Simulation summary

GaGdO₃ (space group Pm3̄m) by r2SCAN -> shear modulus (VRH average) 116.8 GPa, Hill Young's modulus EH 295.4 GPa, elastic stiffness constant C11 377.6 GPa, elastic stiffness constant C12 125.5 GPa, elastic stiffness constant C44 111.0 GPa, maximum local spin moment 6.755 μB
NaTlHg2Sb2 (space group P-3m1) by vdW-DF2 -> lowest Γ-point phonon frequency excluding acoustic modes (imaginary reported as negative) 15.55 cm⁻¹
CoPd3Ni4 (space group P4/mmm) by SevenNet-l3i5 (machine-learned potential) -> elastic stiffness constant C44 93.70 GPa, Poisson's ratio νH in the Hill approximation 0.363, polycrystalline longitudinal elastic wave velocity vl 5.160 km/s, speed of sound (shear waves, polycrystal) 2.389 km/s, Debye temperature ΘD from the average sound velocity 343.6 K
AuCl3 (space group P21/c), at 2 GPa by r2SCAN -> calculated band gap 1.37 eV